Computed values

| Compound | Case | Method | Remark | Ground-state q$_{Bader}$(C) [e] | Final-state Bader charge of C, including the core-hole charge [e] | Adsorbate's uptake of Bader electrons in response to core ionisation (overstates the charge transfer) |
|---|---|---|---|---|---|---|
| clean Mo(110) | C atom (in CO; bonded to O, and to 3 Mo of the surface) of the adsorbed product of the step CoCp(CO)2 → Co(C5H5)(CO)* + CO*, coverage 0.89 per nm² | r2SCAN on r2SCAN+rVV10 geometries | the product may have lower forms | 0.02 | -0.56 | 1.11 |